First-principles data

formula	symmetry	functional	highest polar LO phonon frequency [cm-1]
monoclinic Cr₂VSe₄	C2/m, No. 12	r²SCAN and HSE06	296
Cs₂AgSbCl₆ double perovskite	Fm-3m, No. 225	r²SCAN and r²SCAN+rVV10	263
monoclinic Sr₂ZnBiP	P2₁/m, No. 11	r²SCAN and r²SCAN+rVV10	386
IrV3O9	C2/c	r²SCAN+U	976
trigonal Th₂N₂Se	P-3m1, No. 164	r²SCAN	610
tetragonal Sr₂SnO₄	P4₂/ncm, No. 138	r²SCAN	735
tetragonal Mg₂SeS	P-4m2, No. 115	r²SCAN	394
orthorhombic BaSr₃Sn₂	Pmc2₁, No. 26	r²SCAN	144